Simulation summary

Calculations on CTe5V4 (C2/m, No. 12) with r2SCAN+rVV10 yield a Te 5p orbital occupancy per atom of 4.3 and a barycentre of the filled part of the Te 5p band referenced to the Fermi energy of -3.15 eV. Calculations on ITe4V (P-1, No. 2) with r2SCAN+rVV10 yield a V 3d orbital occupancy per atom of 4.1, a centroid of the occupied V 3d PDOS (E_VBM = 0) of -1.60 eV, a Te 5s orbital occupancy per atom of 1.9, a centroid of the occupied Te 5s PDOS (E_VBM = 0) of -11.13 eV, a Te 5p orbital occupancy per atom of 4.0 and a centroid of the occupied Te 5p PDOS (E_VBM = 0) of -2.93 eV.